Computed values

crystal, symmetry, method, result
MoO5Te, Cc, DFT-r2SCAN, computed bandgap energy 2.4 eV
barium mercury bismuth arsenide (Ba2HgBiAs), Cmc21, r2SCAN+rVV10, E_f -1.0 eV per atom
SrIr4Zn8, I4/mmm, DFT-r2SCAN, average volume per atom 16 Å³ per atom
rubidium potassium lead chloride (RbKPb2Cl6), Amm2, r2SCAN + SOC, electronic band gap at the r2SCAN+SOC level 1.86 eV
C2H10N2O12S4Zn3, C2/c, r2SCAN+rVV10, hole effective mass at 19° from the a* axis 2.9 m₀; effective hole mass parallel to b 25 m₀; effective mass of holes at 19° to the c-axis 48 m₀
intermetallic Pd4InGa3, R3, DFT-r2SCAN, CIELAB lightness L* 82; CIE 1976 a* coordinate -2; CIELAB yellow-blue coordinate b* 6; chroma (C*ab) 7
Ag3ITe, R3, r2SCAN+rVV10 shifted to the HSE06 gap, computed onset energy in excess of the band gap Eg 0.04 eV; direct absorption onset at α = 10 μm⁻¹ 2.62 eV; direct absorption coefficient at 589 nm 6.4 per μm; η_max of an ideal 0.5 μm thick solar cell (direct transitions only) 28.7 %
MnAlW2O8, Pc, r2SCAN+U, C11 316 GPa; C12 127 GPa; C13 137 GPa; C22 293 GPa; C23 145 GPa; C33 259 GPa
Pd7SnSb2, I4/mmm, DFT-r2SCAN, nearest-neighbour bond length d(Pd–Sb) 2.66 Å; closest Pd–Pd contact distance 2.83 Å; nearest-neighbour bond length d(Pd–Sn) 2.83 Å
Cs2I5TeU, I4mm, r2SCAN+U, "unsigned on-site spin magnetic moment (U, w/ SOC) 1.61 μB; unsigned on-site spin magnetic moment (Te, w/ SOC) 0.18 μB"
intermetallic ZrTiPdAu, P4mm, DFT-r2SCAN, principal EFG component Vzz at the Zr site 1.88 ×10²¹ V/m²; asymmetry parameter η of the Zr EFG tensor 0.00; Zr NQCC (absolute value) 7.98 MHz; max. NQR freq. (Zr) 2.39 MHz; principal EFG component Vzz at the Ti site 1.52 ×10²¹ V/m²; asymmetry parameter η of the Ti EFG tensor 0.00
tantalum molybdenum gallium carbide (TaMoGaC), P-6m2, DFT-r2SCAN, avg. Bader vol. (Ta) 13.6 Å³; avg. Bader vol. (Mo) 13.9 Å³; avg. Bader vol. (Ga) 17.6 Å³; avg. Bader vol. (C) 10.0 Å³